Ba2SrCr2MoO9 (space group P63/mmc, No. 194); a learned potential, quasi-harmonic to first order, on a structure that the potential relaxed and DFT didn't; mean linear thermal expansion at 300 K by a learned potential: 9.7 10⁻⁶/K; mean linear thermal expansion from 300 to 1000 K by a learned potential: 11.0 10⁻⁶/K; mean Grüneisen parameter at 300 K by a learned potential: 1.63; thermal pressure coefficient at 300 K by a learned potential: 4.19 MPa/K; thermal expansion along a at 300 K by a learned potential: 10.3 10⁻⁶/K; thermal expansion along b at 300 K by a learned potential: 10.3 10⁻⁶/K
SiOS (space group I-43m, No. 217); a learned potential, quasi-harmonic to first order, on a structure that the potential relaxed and DFT didn't; mean linear thermal expansion at 300 K by a learned potential: 5.1 10⁻⁶/K; mean linear thermal expansion from 300 to 1000 K by a learned potential: 6.2 10⁻⁶/K; mean Grüneisen parameter at 300 K by a learned potential: 0.18; thermal pressure coefficient at 300 K by a learned potential: 0.21 MPa/K; thermal expansion along a at 300 K by a learned potential: 5.1 10⁻⁶/K; thermal expansion along b at 300 K by a learned potential: 5.1 10⁻⁶/K
PON (space group I-43m, No. 217); a learned potential, quasi-harmonic to first order, on a structure that the potential relaxed and DFT didn't; mean linear thermal expansion at 300 K by a learned potential: 5.6 10⁻⁶/K; mean linear thermal expansion from 300 to 1000 K by a learned potential: 7.8 10⁻⁶/K; mean Grüneisen parameter at 300 K by a learned potential: 0.22; thermal pressure coefficient at 300 K by a learned potential: 0.27 MPa/K; thermal expansion along a at 300 K by a learned potential: 5.6 10⁻⁶/K; thermal expansion along b at 300 K by a learned potential: 5.6 10⁻⁶/K
La8CN6 (space group Fm-3m, No. 225); a learned potential, quasi-harmonic to first order, on a structure that the potential relaxed and DFT didn't; mean linear thermal expansion at 300 K by a learned potential: 11.5 10⁻⁶/K; mean linear thermal expansion from 300 to 1000 K by a learned potential: 12.0 10⁻⁶/K; mean Grüneisen parameter at 300 K by a learned potential: 1.86; thermal pressure coefficient at 300 K by a learned potential: 3.54 MPa/K; thermal expansion along a at 300 K by a learned potential: 11.5 10⁻⁶/K; thermal expansion along b at 300 K by a learned potential: 11.5 10⁻⁶/K
Li4ICl3 (space group Pm-3n, No. 223); a learned potential, quasi-harmonic to first order, on a structure that the potential relaxed and DFT didn't; mean linear thermal expansion at 300 K by a learned potential: 36.3 10⁻⁶/K; mean Grüneisen parameter at 300 K by a learned potential: 1.59; thermal pressure coefficient at 300 K by a learned potential: 2.95 MPa/K; thermal expansion along a at 300 K by a learned potential: 36.3 10⁻⁶/K; thermal expansion along b at 300 K by a learned potential: 36.3 10⁻⁶/K; thermal expansion along c at 300 K by a learned potential: 36.3 10⁻⁶/K
OsSi2 (space group Cmce, No. 64); a learned potential, quasi-harmonic to first order, on a structure that the potential relaxed and DFT didn't; mean linear thermal expansion at 300 K by a learned potential: 5.7 10⁻⁶/K; mean linear thermal expansion from 300 to 1000 K by a learned potential: 6.4 10⁻⁶/K; mean Grüneisen parameter at 300 K by a learned potential: 1.49; thermal pressure coefficient at 300 K by a learned potential: 3.66 MPa/K; thermal expansion along a at 300 K by a learned potential: 6.0 10⁻⁶/K; thermal expansion along b at 300 K by a learned potential: 5.4 10⁻⁶/K
V2P2O7 (space group C2/c, No. 15); a learned potential, quasi-harmonic to first order, on a structure that the potential relaxed and DFT didn't; mean linear thermal expansion at 300 K by a learned potential: 6.3 10⁻⁶/K; mean linear thermal expansion from 300 to 1000 K by a learned potential: 7.7 10⁻⁶/K; mean Grüneisen parameter at 300 K by a learned potential: 0.97; thermal pressure coefficient at 300 K by a learned potential: 2.34 MPa/K
LuBO3 (space group C2/c, No. 15); a learned potential, quasi-harmonic to first order, on a structure that the potential relaxed and DFT didn't; mean linear thermal expansion at 300 K by a learned potential: 6.2 10⁻⁶/K; mean linear thermal expansion from 300 to 1000 K by a learned potential: 7.7 10⁻⁶/K; mean Grüneisen parameter at 300 K by a learned potential: 1.38; thermal pressure coefficient at 300 K by a learned potential: 3.41 MPa/K; vs expt.: LuBO3 (calcite, R-3c): linear thermal expansion coefficient = 13 10⁻⁶/K (along c)
Cu4Cd2Zn (space group R-3, No. 148); a learned potential, quasi-harmonic to first order, on a structure that the potential relaxed and DFT didn't; mean linear thermal expansion at 300 K by a learned potential: 19.5 10⁻⁶/K; mean Grüneisen parameter at 300 K by a learned potential: 2.20; thermal pressure coefficient at 300 K by a learned potential: 6.03 MPa/K; thermal expansion along a at 300 K by a learned potential: 19.5 10⁻⁶/K; thermal expansion along b at 300 K by a learned potential: 19.5 10⁻⁶/K; thermal expansion along c at 300 K by a learned potential: 19.4 10⁻⁶/K
Ti7Co6B8 (space group P6/m, No. 175); a learned potential, quasi-harmonic to first order, on a structure that the potential relaxed and DFT didn't; mean linear thermal expansion at 300 K by a learned potential: 6.6 10⁻⁶/K; mean linear thermal expansion from 300 to 1000 K by a learned potential: 8.0 10⁻⁶/K; mean Grüneisen parameter at 300 K by a learned potential: 1.45; thermal pressure coefficient at 300 K by a learned potential: 4.50 MPa/K; thermal expansion along a at 300 K by a learned potential: 5.6 10⁻⁶/K; thermal expansion along b at 300 K by a learned potential: 5.6 10⁻⁶/K
KNa2Bi (space group Fm-3m, No. 225); a learned potential, quasi-harmonic to first order, on a structure that the potential relaxed and DFT didn't; mean linear thermal expansion at 300 K by a learned potential: 42.5 10⁻⁶/K; mean Grüneisen parameter at 300 K by a learned potential: 1.81; thermal pressure coefficient at 300 K by a learned potential: 2.42 MPa/K; thermal expansion along a at 300 K by a learned potential: 42.5 10⁻⁶/K; thermal expansion along b at 300 K by a learned potential: 42.5 10⁻⁶/K; thermal expansion along c at 300 K by a learned potential: 42.5 10⁻⁶/K
CoPdAl2 (space group Fm-3m, No. 225); a learned potential, quasi-harmonic to first order, on a structure that the potential relaxed and DFT didn't; mean linear thermal expansion at 300 K by a learned potential: 11.6 10⁻⁶/K; mean linear thermal expansion from 300 to 1000 K by a learned potential: 12.4 10⁻⁶/K; mean Grüneisen parameter at 300 K by a learned potential: 1.95; thermal pressure coefficient at 300 K by a learned potential: 5.63 MPa/K; thermal expansion along a at 300 K by a learned potential: 11.6 10⁻⁶/K; thermal expansion along b at 300 K by a learned potential: 11.6 10⁻⁶/K
Sn3N4 (space group Fd-3m); a learned potential, quasi-harmonic to first order, on a structure that the potential relaxed and DFT didn't; mean linear thermal expansion at 300 K by a learned potential: 4.7 10⁻⁶/K; mean linear thermal expansion from 300 to 1000 K by a learned potential: 6.1 10⁻⁶/K; mean Grüneisen parameter at 300 K by a learned potential: 1.15; thermal pressure coefficient at 300 K by a learned potential: 2.67 MPa/K; thermal expansion along a at 300 K by a learned potential: 4.7 10⁻⁶/K; thermal expansion along b at 300 K by a learned potential: 4.7 10⁻⁶/K
MgB2S4 (space group Imma, No. 74); a learned potential, quasi-harmonic to first order, on a structure that the potential relaxed and DFT didn't; mean linear thermal expansion at 300 K by a learned potential: 4.1 10⁻⁶/K; mean linear thermal expansion from 300 to 1000 K by a learned potential: 5.5 10⁻⁶/K; mean Grüneisen parameter at 300 K by a learned potential: 0.38; thermal pressure coefficient at 300 K by a learned potential: 0.64 MPa/K; thermal expansion along a at 300 K by a learned potential: 5.0 10⁻⁶/K; thermal expansion along b at 300 K by a learned potential: 3.9 10⁻⁶/K
Ni7Cd6 (space group R-3m, No. 166); a learned potential, quasi-harmonic to first order, on a structure that the potential relaxed and DFT didn't; mean linear thermal expansion at 300 K by a learned potential: 16.1 10⁻⁶/K; mean linear thermal expansion from 300 to 1000 K by a learned potential: 16.6 10⁻⁶/K; mean Grüneisen parameter at 300 K by a learned potential: 2.09; thermal pressure coefficient at 300 K by a learned potential: 5.68 MPa/K; thermal expansion along a at 300 K by a learned potential: 16.0 10⁻⁶/K; thermal expansion along b at 300 K by a learned potential: 16.0 10⁻⁶/K
PmPd7As2 (space group Fm-3m, No. 225); a learned potential, quasi-harmonic to first order, on a structure that the potential relaxed and DFT didn't; mean linear thermal expansion at 300 K by a learned potential: 14.9 10⁻⁶/K; mean linear thermal expansion from 300 to 1000 K by a learned potential: 15.2 10⁻⁶/K; mean Grüneisen parameter at 300 K by a learned potential: 2.78; thermal pressure coefficient at 300 K by a learned potential: 6.83 MPa/K; thermal expansion along a at 300 K by a learned potential: 14.9 10⁻⁶/K; thermal expansion along b at 300 K by a learned potential: 14.9 10⁻⁶/K
YAlTeO6 (space group P312, No. 149); a learned potential, quasi-harmonic to first order, on a structure that the potential relaxed and DFT didn't; mean linear thermal expansion at 300 K by a learned potential: 4.3 10⁻⁶/K; mean linear thermal expansion from 300 to 1000 K by a learned potential: 5.7 10⁻⁶/K; mean Grüneisen parameter at 300 K by a learned potential: 0.87; thermal pressure coefficient at 300 K by a learned potential: 2.12 MPa/K; thermal expansion along a at 300 K by a learned potential: 4.3 10⁻⁶/K; thermal expansion along b at 300 K by a learned potential: 4.3 10⁻⁶/K
NiCd (space group Fd-3m); a learned potential, quasi-harmonic to first order, on a structure that the potential relaxed and DFT didn't; mean linear thermal expansion at 300 K by a learned potential: 15.5 10⁻⁶/K; mean linear thermal expansion from 300 to 1000 K by a learned potential: 16.0 10⁻⁶/K; mean Grüneisen parameter at 300 K by a learned potential: 1.88; thermal pressure coefficient at 300 K by a learned potential: 4.92 MPa/K; thermal expansion along a at 300 K by a learned potential: 15.5 10⁻⁶/K; thermal expansion along b at 300 K by a learned potential: 15.5 10⁻⁶/K
calciotantite (CaTa4O11); a learned potential, quasi-harmonic to first order, on a structure that the potential relaxed and DFT didn't; mean linear thermal expansion at 300 K by a learned potential: 4.8 10⁻⁶/K; mean linear thermal expansion from 300 to 1000 K by a learned potential: 5.9 10⁻⁶/K; mean Grüneisen parameter at 300 K by a learned potential: 1.13; thermal pressure coefficient at 300 K by a learned potential: 2.73 MPa/K; thermal expansion along a at 300 K by a learned potential: 8.4 10⁻⁶/K; thermal expansion along b at 300 K by a learned potential: 8.4 10⁻⁶/K
Sc2TiB4N (space group R-3m); a learned potential, quasi-harmonic to first order, on a structure that the potential relaxed and DFT didn't; mean linear thermal expansion at 300 K by a learned potential: 5.8 10⁻⁶/K; mean linear thermal expansion from 300 to 1000 K by a learned potential: 7.8 10⁻⁶/K; mean Grüneisen parameter at 300 K by a learned potential: 1.36; thermal pressure coefficient at 300 K by a learned potential: 3.72 MPa/K; thermal expansion along a at 300 K by a learned potential: 4.9 10⁻⁶/K; thermal expansion along b at 300 K by a learned potential: 4.9 10⁻⁶/K
YGaO3 (space group P63cm, No. 185); a learned potential, quasi-harmonic to first order, on a structure that the potential relaxed and DFT didn't; mean linear thermal expansion at 300 K by a learned potential: 7.6 10⁻⁶/K; mean linear thermal expansion from 300 to 1000 K by a learned potential: 8.9 10⁻⁶/K; mean Grüneisen parameter at 300 K by a learned potential: 1.49; thermal pressure coefficient at 300 K by a learned potential: 3.90 MPa/K; thermal expansion along a at 300 K by a learned potential: 11.9 10⁻⁶/K; thermal expansion along b at 300 K by a learned potential: 11.9 10⁻⁶/K
AgAlO2 (space group R-3m, No. 166); a learned potential, quasi-harmonic to first order, on a structure that the potential relaxed and DFT didn't; mean linear thermal expansion at 300 K by a learned potential: 7.2 10⁻⁶/K; mean linear thermal expansion from 300 to 1000 K by a learned potential: 8.9 10⁻⁶/K; mean Grüneisen parameter at 300 K by a learned potential: 1.34; thermal pressure coefficient at 300 K by a learned potential: 3.69 MPa/K; thermal expansion along a at 300 K by a learned potential: 8.8 10⁻⁶/K; thermal expansion along b at 300 K by a learned potential: 8.8 10⁻⁶/K
Y4Cr2TaSbO14 (space group C2/m, No. 12); a learned potential, quasi-harmonic to first order, on a structure that the potential relaxed and DFT didn't; mean linear thermal expansion at 300 K by a learned potential: 7.8 10⁻⁶/K; mean linear thermal expansion from 300 to 1000 K by a learned potential: 9.1 10⁻⁶/K; mean Grüneisen parameter at 300 K by a learned potential: 1.74; thermal pressure coefficient at 300 K by a learned potential: 4.56 MPa/K
Y8SiP6 (space group Fm-3m, No. 225); a learned potential, quasi-harmonic to first order, on a structure that the potential relaxed and DFT didn't; mean linear thermal expansion at 300 K by a learned potential: 8.3 10⁻⁶/K; mean linear thermal expansion from 300 to 1000 K by a learned potential: 8.9 10⁻⁶/K; mean Grüneisen parameter at 300 K by a learned potential: 1.27; thermal pressure coefficient at 300 K by a learned potential: 2.01 MPa/K; thermal expansion along a at 300 K by a learned potential: 8.3 10⁻⁶/K; thermal expansion along b at 300 K by a learned potential: 8.3 10⁻⁶/K